First-principles data

Formula, Case, Method, Remark, Stable charge with the Fermi level at the VBM of amorphous HfO2 [e], Stable charge with the Fermi level at the CBM of amorphous HfO2 [e]
"near-interfacial V_O in an amorphous HfO2/Al2O3 bilayer, both layers amorphous", "site in the amorphous HfO2 film, 1.9 Å off interface 1, CN = 3 (Hf)", HISS, one site in one model; shallow levels aren't counted; the defect moves or rebonds away from this site; a lower structure may be missing, 2, -2